First-principles data

compound	theory	remark	result
the gas-phase oxidative addition Ir(MeCp) + CH4 → IrH(MeCp)(CH3)	CCSD(T)//ωB97X-D3(BJ)	the same calculation in ωB97M-V missed its lab check on activation energies; a lower saddle may exist; one step's saddle wasn't found in DFT; strong spin-orbit coupling is left out; its basis overbinds saddles with such heavy atoms, so the barrier is probably too low	transition-state enthalpy at 298 K (relative to the separated reactants, singlet path, step 2 of 2) -65.3 kJ/mol
gas-phase conversion of RhCl(PF3)2 to Rh(NH2NH)(PF3)2 via protonolysis by N2H4 with release of HCl	r2SCAN-D4//ωB97X-D3(BJ)	the same calculation in ωB97M-V missed its lab check on activation energies	transition-state enthalpy at 298 K (relative to the separated reactants, singlet path, step 1 of 2) -64.4 kJ/mol
the gas-phase ligand exchange NiCp2 + AlCl3 → NiCpCl + AlCpCl2	r2SCAN-D4//ωB97X-D3(BJ)	not checked against measurements	transition-state enthalpy at 298 K (relative to the separated reactants, triplet path, step 1 of 2) -30.9 kJ/mol
ligand redistribution GeCl4(g) + AlH3(g) → GeHCl3(g) + AlH2Cl(g)	PW6B95-D3(BJ)//ωB97X-D3(BJ)	not checked against measurements; part of the path wasn't followed, so the barrier may be higher	transition-state enthalpy at 298 K (relative to the separated reactants, singlet path) -15.7 kJ/mol